Calculations on WRuO4 (tungsten ruthenium oxide) in Cmmm (under biaxial strain of +2% in the (010) plane) with PET-MAD-S 1.6 (machine-learned potential) yield an energy difference ΔE with respect to the unstrained lattice of 14.45 meV atom⁻¹ and a mean in-plane stress σ∥ (positive = tensile) of 10.29 GPa.

With DFT (PBE), we obtain for Ga2 Se1 Te3 Tl2 in Fmm2 (under biaxial strain of +2% in the (100) plane) an energy difference ΔE with respect to the unstrained lattice of 2.906 meV atom⁻¹ and a mean in-plane stress σ∥ (positive = tensile) of 0.768 GPa.

With r2SCAN meta-GGA, we obtain for MgIn2O4 in I4/mmm a calculated Eg of 0.00 eV.

With DFT (PBEsol), we obtain for tetragonal lead titanate in P4mm (+1.5% [110] uniaxial strain) an energy difference ΔE with respect to the unstrained lattice of 1.605 meV atom⁻¹ and an axial stress under uniaxial loading (tensile positive) of 2.678 GPa.